Calculations on the GaPSbSr2(010) surface (#11) (6.6 Å film) with DFT (PBEsol) yield a γ_surf of 0.63 J/m^2.

Calculations on the AuBaMg2Si(100) surface (#107) (6.8 Å film) with hybrid DFT (HSE06) yield a theoretical band gap E_g of 0.00 eV.

Calculations on a neutral O-site vacancy (V_O) in InOSr3 (#51) (30-atom cell) with r2SCAN+D3(BJ) yield a density of states N(E) averaged over approximately E_F ± 0.4 eV of 0.581 states/eV per atom.

Calculations on a neutral Rh-on-Al antisite in Mg2Rh2Al (P4/mbm) (40-atom cell, from the pure elements) with DFT (r2SCAN) yield a formation enthalpy of 2.41 eV.